Calculated properties

When Ca2 O5 Zn3 (R3m) is calculated with DFT-LDA, the harmonic mean of the directional hole effective masses is 0.963 m_0.

When Cs2 Rb6 Se1 Te3 (Fmm2) is calculated with N12, the harmonic mean of the directional hole effective masses is 2.289 m_0, the G_Hill is 5.25 GPa, the E_VRH is 13.62 GPa, the ω_max(Γ) of the simulation cell is 85.11 cm-1, the mixing energy relative to CsRb₃Te₂ and CsRb₃Se₂ in the P4̄m2 structure is 4.364 meV per atom and the ν_VRH is 0.297.

We ran r2SCAN meta-GGA on TiMn2O6 (P-31m) (remark: not the ground state) and found that its harmonic mean of the directional hole effective masses is 1.282 m_0 and its largest local magnetic moment (spin contribution) is 2.580 μ_B.

We ran DFT-LDA on CaMg2P2 (P-3m1) and found that its harmonic mean of the directional hole effective masses is 0.324 m_0, its G_Hill is 46.29 GPa, its E_VRH is 112.1 GPa, its elastic tensor component C11 is 130.0 GPa and its elastic tensor component C12 is 43.40 GPa.